Computed values

According to r2SCAN, Ba4PtSi3 [Pmm2] has a formation energy of -0.62 eV/atom. At the r2SCAN level, Co2Mn [Cmmm] shows an interband ε2 (0.5 eV) of 47, an interband ε2 (0.75 eV) of 42, an interband ε2 (1 eV) of 39, an interband ε2 (1.25 eV) of 35, an interband ε2 (1.5 eV) of 30 and an interband ε2 (2 eV) of 22. According to r²SCAN+rVV10, C20H12Cl4N2 [P21/c] has an electrons per atom (filled shells, Cl 3p) of 5.0 and a band centre from the valence band top (filled shells, Cl 3p) of -3.76 eV. According to r2SCAN, Ta2Al2Sr4Li2ON8 [P21/c] has a distance to the next valence band of 0.09 eV. According to r²SCAN+U, Cr2MnCuO6 [P1] has a quadrupole coupling size (Mn) of 19.7 MHz and a highest NQR line (Mn) of 5.75 MHz. According to r2SCAN, ordered Hf0.75Zr0.25Al2 [P3m1] has a mean interband ε2 from 800 to 2500 nm of 42. According to r2SCAN, Al2GaPt2NiHf3 [Amm2] has an elastic constant (C44) of 87.6 GPa, an elastic constant (C55) of 109 GPa and an elastic constant (C66) of 111 GPa. According to r2SCAN, ordered Hf0.25Ti0.75 [Pmmn] has a resistivity times mean free path along worst axis of 15.6 ×10⁻¹⁶ Ω m². At the r2SCAN level, AlSrIO6 [P-31c] shows a formation energy of -1.96 eV/atom. At the r2SCAN level, AuCu3Hf2 [P4mm] shows an interband ε2 (0.5 eV) of 25, an interband ε2 (0.75 eV) of 23, an interband ε2 (1 eV) of 27, an interband ε2 (1.25 eV) of 26, an interband ε2 (1.5 eV) of 21 and an interband ε2 (2 eV) of 22. According to r²SCAN+rVV10, PuAgLi2Cl8 [P-1] has a hole mass (at 2° from [1−10]) of 1.0 m_e and a hole mass (at 2° from the normal to the ab plane) of 5.3 m_e. At the r2SCAN level, Al11CuLa [C2/m] shows an elastic constant (C44) of 54.7 GPa, an elastic constant (C55) of 34.2 GPa, an elastic constant (C66) of 38.3 GPa, an elastic constant (C15) of -1.0 GPa, an elastic constant (C25) of -7.2 GPa and an elastic constant (C35) of -0.7 GPa.